FrTh2As3 (P-6m2) by r2SCAN+rVV10 → volume 33.4 Å3/atom
Na2AlF5 (Cmcm), Ca_Na by r2SCAN, against HSE06's band edges → donor level below the CBM 1.28 eV, trap depth of the deepest defect level, relative to the nearest band edge 1.28 eV
GdMgAlSiN4 (I-4) by DFT-HSE06 → computed VBM–CBM gap 4.60 eV
Cu2BeSiTe4 (Pc) by r2SCAN+rVV10 → computed VBM–CBM gap 0.80 eV
Pd2TlH (I-4m2) by r2SCAN+rVV10 → volume 13.8 Å3/atom
RbLi2Sc3O6 (R3m) by r2SCAN+rVV10 → shear modulus of elasticity 66 GPa, elastic modulus 166 GPa
Ag2CdGeSe4 (P-42m) by DFT-HSE06 → computed minimum direct band gap 0.89 eV
LiFeAs2O7 (C2) by r2SCAN+U → volume 11.7 Å3/atom